{"compound": "the reaction Mo(N(CH3)2)2* + O* → Mo(CH3NCH2)(N(CH3)2)* + OH* on Mo(111)", "method": "harmonic transition-state theory on RPBE//rev-vdW-DF2", "log10 of the forward reaction rate per site in s⁻¹ at unit coverages and 200 °C": 5.2, "log10 of the forward reaction rate per site in s⁻¹ at unit coverages and 300 °C": 6.5, "log10 of the forward reaction rate per site in s⁻¹ at unit coverages and 400 °C": 7.5, "base-10 logarithm of the per-site reverse rate constant in s⁻¹ at 300 °C and unit coverages": 9.3}
{"compound": "surface step Ru(CH2CHCHCH2)(CO)3* + O* → Ru(CO)3* + CH2CHCHCH2O* on the (0001) face of ruthenium", "method": "harmonic transition-state theory on r2SCAN+rVV10//rev-vdW-DF2", "remark": "the same calculation in rev-vdW-DF2 missed its lab check on barriers; the saddle is only one stage's, and another may be higher; a much lower path may exist; DFT didn't follow the whole path", "log10 of the forward reaction rate per site in s⁻¹ at unit coverages and 200 °C": -17.1, "log10 of the forward reaction rate per site in s⁻¹ at unit coverages and 300 °C": -11.6, "log10 of the forward reaction rate per site in s⁻¹ at unit coverages and 400 °C": -7.7, "base-10 logarithm of the per-site reverse rate constant in s⁻¹ at 300 °C and unit coverages": -2.2}
{"compound": "the reaction cyclo[CH(SiCl)CHCHCHCH]* → cyclo[CH(Si)CHCHCHCH]* + Cl* on Co/Si-terminated CoSi2(110)", "method": "harmonic transition-state theory on rev-vdW-DF2", "remark": "this method missed its lab check on barriers", "log₁₀ of the forward rate constant kf (s⁻¹) at 200 °C": 8.3, "log₁₀ of the forward rate constant kf (s⁻¹) at 300 °C": 9.4, "log₁₀ of the forward rate constant kf (s⁻¹) at 400 °C": 10.2, "base-10 logarithm of the per-site reverse rate constant in s⁻¹ at 300 °C and unit coverages": 8.7}
{"compound": "bond scission in MoOBr* yielding MoO* + Br* on hexagonal MoSi2(10-11) terminated by Si atoms", "method": "harmonic transition-state theory on rev-vdW-DF2", "remark": "this method missed its lab check on barriers; the surface itself rearranges", "log₁₀ of the forward rate constant kf (s⁻¹) at 200 °C": 2.2, "log₁₀ of the forward rate constant kf (s⁻¹) at 300 °C": 4.0, "log₁₀ of the forward rate constant kf (s⁻¹) at 400 °C": 5.3, "base-10 logarithm of the per-site reverse rate constant in s⁻¹ at 300 °C and unit coverages": 6.8}
{"compound": "PH_ad → H_ad + P_ad on RhSi(011) (MnP-type, Si-terminated, axes b < a < c)", "method": "harmonic transition-state theory on RPBE//rev-vdW-DF2", "log₁₀ of the forward rate constant kf (s⁻¹) at 200 °C": 7.7, "log₁₀ of the forward rate constant kf (s⁻¹) at 300 °C": 8.7, "log₁₀ of the forward rate constant kf (s⁻¹) at 400 °C": 9.3, "base-10 logarithm of the per-site reverse rate constant in s⁻¹ at 300 °C and unit coverages": 6.5}
{"compound": "F-transfer step from adsorbed Al(CH3)2F to the Rh(211) surface, Al(CH3)2F* → Al(CH3)2* + F*", "method": "harmonic transition-state theory on r2SCAN+rVV10//rev-vdW-DF2", "remark": "the same calculation in rev-vdW-DF2 missed its lab check on barriers; the barrier may be far too high, as the path may not begin at the reactant's lowest pose; the slab's lower magnetic state isn't used", "log₁₀ of the forward rate constant kf (s⁻¹) at 200 °C": -1.7, "log₁₀ of the forward rate constant kf (s⁻¹) at 300 °C": 0.9, "log₁₀ of the forward rate constant kf (s⁻¹) at 400 °C": 2.8, "base-10 logarithm of the per-site reverse rate constant in s⁻¹ at 300 °C and unit coverages": 7.2, "log10 of the reaction probability per incident gas molecule at 300 °C": 0.0}
{"compound": "reaction cyclo[CH2CH2CH2CH2CH]* → cyclo[CH2CH2CH2CHCH]* + H* on Si-terminated C49-TiSi2(021) (axes a < c < b)", "method": "harmonic transition-state theory on rev-vdW-DF2", "remark": "this method missed its lab check on barriers; the barrier may be too low, as DFT didn't follow the whole path", "log₁₀ of the forward rate constant kf (s⁻¹) at 200 °C": -1.4, "log₁₀ of the forward rate constant kf (s⁻¹) at 300 °C": 1.0, "log₁₀ of the forward rate constant kf (s⁻¹) at 400 °C": 2.7, "base-10 logarithm of the per-site reverse rate constant in s⁻¹ at 300 °C and unit coverages": 2.1}
{"compound": "Ta(NH3)I3(ads) → Ta(NH2)I3(ads) + H(ads) on ε-TaN(10-11) (N termination)", "method": "harmonic transition-state theory on r2SCAN+rVV10//rev-vdW-DF2", "remark": "the same calculation in rev-vdW-DF2 missed its lab check on barriers; further bonds break past the saddle", "log₁₀ of the forward rate constant kf (s⁻¹) at 200 °C": 7.3, "log₁₀ of the forward rate constant kf (s⁻¹) at 300 °C": 8.2, "log₁₀ of the forward rate constant kf (s⁻¹) at 400 °C": 8.8, "base-10 logarithm of the per-site reverse rate constant in s⁻¹ at 300 °C and unit coverages": -3.1}
{"compound": "breakdown of CH3C(CH)O already adsorbed on iridium (111) into CH3CO* and CH*", "method": "harmonic transition-state theory on r2SCAN+rVV10//rev-vdW-DF2", "remark": "the same calculation in rev-vdW-DF2 missed its lab check on barriers", "log₁₀ of the forward rate constant kf (s⁻¹) at 200 °C": 6.8, "log₁₀ of the forward rate constant kf (s⁻¹) at 300 °C": 7.8, "log₁₀ of the forward rate constant kf (s⁻¹) at 400 °C": 8.5, "base-10 logarithm of the per-site reverse rate constant in s⁻¹ at 300 °C and unit coverages": 1.8}
{"compound": "reaction Mo((CH3)3CN)2(CH3NCH2)(N(CH3)2)* → Mo((CH3)3CN)2(N(CH3)2)* + CH3NCH2* on Si-terminated Mo3Si(110)", "method": "harmonic transition-state theory on rev-vdW-DF2", "remark": "this method missed its lab check on barriers; the barrier may be too low, as DFT didn't follow the whole path", "log₁₀ of the forward rate constant kf (s⁻¹) at 200 °C": 9.4, "log₁₀ of the forward rate constant kf (s⁻¹) at 300 °C": 10.1, "log₁₀ of the forward rate constant kf (s⁻¹) at 400 °C": 10.5, "base-10 logarithm of the per-site reverse rate constant in s⁻¹ at 300 °C and unit coverages": 3.2}
{"compound": "CH2CN_ads → CHCN_ads + H_ads on silicon-terminated NiSi2(111)", "method": "harmonic transition-state theory on rev-vdW-DF2", "remark": "this method missed its lab check on barriers", "log₁₀ of the forward rate constant kf (s⁻¹) at 200 °C": 1.4, "log₁₀ of the forward rate constant kf (s⁻¹) at 300 °C": 3.4, "log₁₀ of the forward rate constant kf (s⁻¹) at 400 °C": 4.8, "base-10 logarithm of the per-site reverse rate constant in s⁻¹ at 300 °C and unit coverages": 5.5}
{"compound": "elementary step cyclo[C(CHCH2)CHCHCHCH]* → cyclo[C(CHCH2)CCHCHCH]* + H* over Si-terminated IrSi(011) (lattice parameters b < a < c)", "method": "harmonic transition-state theory on optB88-vdW//rev-vdW-DF2", "remark": "the same calculation in rev-vdW-DF2 missed its lab check on barriers", "log₁₀ of the forward rate constant kf (s⁻¹) at 200 °C": 2.7, "log₁₀ of the forward rate constant kf (s⁻¹) at 300 °C": 4.6, "log₁₀ of the forward rate constant kf (s⁻¹) at 400 °C": 5.9, "base-10 logarithm of the per-site reverse rate constant in s⁻¹ at 300 °C and unit coverages": 5.4}
{"compound": "decomposition of adsorbed SiO to O and Si adatoms over aluminum-terminated gamma-TiAl(110)", "method": "harmonic transition-state theory on RPBE//rev-vdW-DF2", "remark": "the saddle has no imaginary mode on a rigid slab", "log₁₀ of the forward rate constant kf (s⁻¹) at 200 °C": 12.7, "log₁₀ of the forward rate constant kf (s⁻¹) at 300 °C": 12.8, "log₁₀ of the forward rate constant kf (s⁻¹) at 400 °C": 12.8, "base-10 logarithm of the per-site reverse rate constant in s⁻¹ at 300 °C and unit coverages": 7.4, "log10 of the reaction probability per incident gas molecule at 300 °C": 0.0}
{"compound": "cyclo[CH(SiI)CHCHCHCH](ad) → C5H5(ad) + SiI(ad) reaction on the Si termination of TiSi(210) (unit cell with b < c < a)", "method": "harmonic transition-state theory on optB88-vdW//rev-vdW-DF2", "remark": "the same calculation in rev-vdW-DF2 missed its lab check on barriers; the saddle has no imaginary mode on a rigid slab; the saddle is mainly another motion than the bond's breaking", "log₁₀ of the forward rate constant kf (s⁻¹) at 200 °C": 7.6, "log₁₀ of the forward rate constant kf (s⁻¹) at 300 °C": 8.3, "log₁₀ of the forward rate constant kf (s⁻¹) at 400 °C": 8.9, "base-10 logarithm of the per-site reverse rate constant in s⁻¹ at 300 °C and unit coverages": 6.8}
{"compound": "elementary step *Ni(tmeda)Cl2 + *Al(C2H5)3 → *Ni(tmeda)Cl + *Al(C2H5)3Cl on NiAl(110) (Al/Ni-terminated)", "system": "tmeda: tetramethylethylenediamine", "method": "harmonic transition-state theory on optB88-vdW//rev-vdW-DF2", "remark": "the same calculation in rev-vdW-DF2 missed its lab check on barriers; only an estimate, as no saddle converged; further bonds break past the saddle", "log10 of the forward reaction rate per site in s⁻¹ at unit coverages and 200 °C": 8.0, "log10 of the forward reaction rate per site in s⁻¹ at unit coverages and 300 °C": 8.7, "log10 of the forward reaction rate per site in s⁻¹ at unit coverages and 400 °C": 9.2, "base-10 logarithm of the per-site reverse rate constant in s⁻¹ at 300 °C and unit coverages": 1.8}
{"compound": "adsorbed-state dissociation Sc(N(CH3)2)* → Sc* + N(CH3)2* on Al3Sc(111) terminated by both Al and Sc", "method": "harmonic transition-state theory on rev-vdW-DF2", "remark": "this method missed its lab check on barriers", "log₁₀ of the forward rate constant kf (s⁻¹) at 200 °C": -0.3, "log₁₀ of the forward rate constant kf (s⁻¹) at 300 °C": 2.1, "log₁₀ of the forward rate constant kf (s⁻¹) at 400 °C": 3.7, "base-10 logarithm of the per-site reverse rate constant in s⁻¹ at 300 °C and unit coverages": 10.1}
{"compound": "elementary step CH3CH(CH3)NC(CH3)N* → CH3CH(CH2)NC(CH3)N* + H* at the Al/Co-terminated (110) surface of CoAl", "method": "harmonic transition-state theory on rev-vdW-DF2", "remark": "this method missed its lab check on barriers", "log₁₀ of the forward rate constant kf (s⁻¹) at 200 °C": 7.6, "log₁₀ of the forward rate constant kf (s⁻¹) at 300 °C": 8.3, "log₁₀ of the forward rate constant kf (s⁻¹) at 400 °C": 8.9, "base-10 logarithm of the per-site reverse rate constant in s⁻¹ at 300 °C and unit coverages": 4.0}
{"compound": "Rh(PF3)* → Rh* + PF3* step on aluminum/rhodium-terminated RhAl(110)", "method": "harmonic transition-state theory on rev-vdW-DF2", "remark": "this method missed its lab check on barriers", "log₁₀ of the forward rate constant kf (s⁻¹) at 200 °C": 1.5, "log₁₀ of the forward rate constant kf (s⁻¹) at 300 °C": 3.4, "log₁₀ of the forward rate constant kf (s⁻¹) at 400 °C": 4.7, "base-10 logarithm of the per-site reverse rate constant in s⁻¹ at 300 °C and unit coverages": 3.9}
{"compound": "reaction C6H6* → CHCHCHCHCHCH* on Cu(111)", "method": "harmonic transition-state theory on r2SCAN+rVV10//rev-vdW-DF2", "remark": "the same calculation in rev-vdW-DF2 missed its lab check on barriers", "log₁₀ of the forward rate constant kf (s⁻¹) at 200 °C": -7.0, "log₁₀ of the forward rate constant kf (s⁻¹) at 300 °C": -3.8, "log₁₀ of the forward rate constant kf (s⁻¹) at 400 °C": -1.5, "log10 kr (s⁻¹) for the reverse reaction at 300 °C": 10.2, "log10 of the reaction probability per incident gas molecule at 300 °C": -12.1}
{"compound": "the reaction Ti(CH3)Cp2* → Ti(CH3)(Cp)* + (Cp)* on Al-terminated Al3Ti(110)", "method": "harmonic transition-state theory on r2SCAN+rVV10//rev-vdW-DF2", "remark": "the same calculation in rev-vdW-DF2 missed its lab check on barriers; may include the slab's own magnetism; DFT didn't follow the whole path", "log₁₀ of the forward rate constant kf (s⁻¹) at 200 °C": 1.3, "log₁₀ of the forward rate constant kf (s⁻¹) at 300 °C": 3.5, "log₁₀ of the forward rate constant kf (s⁻¹) at 400 °C": 5.1, "base-10 logarithm of the per-site reverse rate constant in s⁻¹ at 300 °C and unit coverages": 0.7}